Simulation summary

Crystal	Symmetry	Case	Functional	Remark	Calculated electronic band gap [eV]	experiment
rock-salt CsCl	Fm-3m	-0.5% uniaxial strain along [111]	HSE06@PBE	-	6.3	unstrained CsCl (CsCl type, Pm-3m): band gap = 8.3 eV (mostly low-temperature values)
Y6InGaC2	Fm-3m	on the lattice of Y6AlGaC2	DFT-HSE06	-	0.0	-
zinc-blende ZnS	F-43m	+2.4% biaxial strain in the (001) plane, other dimensions held	GW (G0W0 from PBE)	-	3.1	unstrained ZnS (β, F-43m): band gap = 3.54 eV (300 K)
SnSiO4	I-4	-	DFT-r2SCAN	-	3.8	-
rutile SnO2	P42/mnm	-	HSE06@PBE	-	3.0	band gap = 3.5 eV (n-type electrode)
Pd3Nb2Se8	Pbam	at 6 GPa	HSE06@PBE	doubtful: the step to a band edge, which was taken from another method's bands, may not hold here	0.7	-
HfSnS4	C2/m	-	SCAN	-	0.2	-
Mo4SSe7	P3m1	-	HSE06@PBE	-	1.0	-
Mo3S4Se2	-	two-dimensional (2D) nanosheet, +0.5% biaxial strain in its plane	HSE06@PBE	-	2.3	-
W2Ta2Se7Te	Pm	-	DFT (LDA)	-	0.0	-
ZrSSe	-	two-dimensional (2D) nanosheet, +3% biaxial strain in its plane	DFT-PBEsol	-	0.9	-
ordered Sn0.125Si0.875	Amm2	-	PBEsol0	-	1.5	-
SnAl2HfO6	P4/mmm	at 4 GPa	DFT (LDA)	-	1.6	-
YRe2SiC	Cmcm	+1.5% uniaxial strain along [100], other dimensions held	DFT-PBEsol	-	0.0	-
ordered GeS1.25Te0.75	Cm	-	PBE+SOC	-	0.0	-
anatase titania	I41/amd	-	PBE0	-	4.3	band gap = 3.3 eV (anatase, 298 K, stated as direct)